Simulation summary

NaLaZr2O6 [I-42m, tetragonal], +1% (001) biaxial strain / DFT (PBE) / strain normal to the (001) plane: -0.584 %
CaPd2Ge2 [I4/mmm, tetragonal], -1.5% (001) biaxial strain / DFT (r2SCAN) / strain normal to the (001) plane: 1.660 %